{"compound": "2H-MoS2 (P63/mmc) with Ta on 3.12% of the Mo sites (5.8×10²⁰ cm⁻³)", "system": "bulk layered crystal, periodic array of neutral dopants, at the undoped r2SCAN+rVV10 lattice, no spin-orbit coupling", "method": "TASK on r2SCAN+rVV10 geometries", "remark": "not checked against measurements", "energy of the conduction valley at K relative to the valley between Γ and K (undoped host) [eV]": -0.072, "change on doping in the energy of the conduction valley at K relative to the valley between Γ and K [eV]": 0.014}